DFT results

When Nb2TaGeO8 [Pmm2] (at 2 GPa) is calculated with DFT (PBEsol), the lattice constant a is 3.475 Å, the lattice constant b is 3.496 Å, the lattice constant c is 10.22 Å, the density is 7.585 g/cm³, the mean distance to the nearest neighbour is 2.048 Å and the shortest distance from Nb to its first shell of neighbours is 1.964 Å. We ran DFT (PBEsol) on SnPbSr<sub>2</sub>O<sub>6</sub> [Fm-3m, no. 225] and found that its energy of formation is -1.98 eV per atom. We ran DFT (PBEsol) on Zn<sub>2</sub>MgO<sub>3</sub> [P6<sub>3</sub>mc, no. 186] and found that its energy of formation is -1.87 eV per atom. We ran PET-OMat-S (machine-learned potential) on NbScGe<sub>2</sub> [Amm2, no. 38] and found that its shear modulus (Hill average) is 35.91 GPa, its Young's modulus (Hill average) is 97.06 GPa, its Poisson's ratio (Hill average) is 0.351, its longitudinal speed of sound in a polycrystal is 4.928 km/s, its transverse speed of sound in a polycrystal is 2.359 km/s and its elastic Debye temperature is 300.2 K.